Simulation summary

elementary step cyclo[C(CH2CH3)CH2CH2CH2CH2]* → cyclo[C(CH2CH3)CH2CH2CH2CH]* + H* on the Ir(211) surface
functional: optB88-vdW//rev-vdW-DF2
remark: not checked against measurements
reaction energy with each species adsorbed separately: -0.93 eV